Simulation summary

We ran DFT (r2SCAN) on WSi (P4/nmm) (remark: metallic, and in good metals electrons carry most of the heat) and found that its electronic contribution to the thermal conductivity at 300 K (Wiedemann–Franz law) is 48 W m⁻¹ K⁻¹, its Pugh's ratio B/G is 1.41, its v$_{l}$ is 6.30 km s⁻¹, its shear sound velocity is 3.80 km s⁻¹, its v$_{m}$ is 4.20 km s⁻¹, its Debye temperature is 520 K and its minimum lattice thermal conductivity κ$_{min}$ is 1.3 W m⁻¹ K⁻¹.

When FeNi2O6Sn (No. 146) is calculated with r2SCAN+U, the single-crystal elastic constant C15 is 0.1 GPa.

We ran DFT (r2SCAN) on tetragonal perovskite TiSnO$_{3}$ and found that its single-crystal elastic constant C11 is 190 GPa, its single-crystal elastic constant C12 is 90.2 GPa, its single-crystal elastic constant C13 is 51.3 GPa, its single-crystal elastic constant C33 is 58.3 GPa, its single-crystal elastic constant C44 is 27.8 GPa and its single-crystal elastic constant C66 is 105 GPa.

We ran r2SCAN+rVV10 on K$_{2}$CeBiS$_{4}$ (P2/m, no. 10) and found that its J$_{s}$ is 0.053 T.

We ran DFT (r2SCAN) on AuInN2Ti4 (No. 187) and found that its CIELAB lightness is 77, its a* coordinate in CIELAB color space is 0.00, its b* value is 1 and its C*$_{ab}$ is 1.

We ran DFT (r2SCAN) on ZrPd$_{5}$Sb (P4/mmm, no. 123) and found that its ε$_{2}$^inter(3 eV) is 15 and its ε$_{2}$^inter(5 eV) is 8.1.

When Na2CeHfSe4 (P2/m) is calculated with r2SCAN+rVV10, the ħω_p is 2.23 eV, the Fermi-surface rms average of v$_{F}$ is 3.44 ×10⁵ m/s, the ρλ is 35.6 ×10⁻¹⁶ Ω m², the minimum unscreened plasma frequency is 0.85 eV, the largest principal value of ω$_{p}$ is 3.14 eV and the ρλ along the most favorable axis is 20.1 ×10⁻¹⁶ Ω m².

We ran r2SCAN+U on Pb2MnUO6 (C2/m) and found that its electron effective mass at 6° from [10$\bar{1}$] is 7.6 m_0, its electron mass parallel to the b-axis is 14 m_0 and its electron effective mass at 26° from the normal to the ab plane is 24 m_0.

When C$_{12}$H$_{8}$Hg$_{2}$I$_{4}$N$_{6}$ (P$\bar{1}$, no. 2) is calculated with r2SCAN+rVV10, the mean Hg Bader volume is 24.8 Å^3, the mean C Bader volume is 9.6 Å^3, the mean N Bader volume is 13.5 Å^3, the mean H Bader volume is 6.5 Å^3 and the mean I Bader volume is 48.1 Å^3.

When NiAu6Zn12 (R-3m) is calculated with DFT (r2SCAN), the C$_{abs}$/V of a small sphere in water (400–700 nm) is 11 μm²/μm³ and the C$_{abs}$/V of a small sphere in water (700–1350 nm) is 3.4 μm²/μm³.

We ran DFT (r2SCAN) on Pd$_{9}$Al$_{2}$Sn (P4/mmm, no. 123) and found that its calculated E$_{g}$^SOC is 0.00 eV.

When TaRhAl$_{2}$ (P4/mmm, no. 123) is calculated with DFT (r2SCAN), the Ta 5d PDOS at E$_{F}$ (states/eV/Ta atom) is 0.50, the Rh 4d PDOS at E$_{F}$ (states/eV/Rh atom) is 0.35 and the Al 3p PDOS at E$_{F}$ (states/eV/Al atom) is 0.13.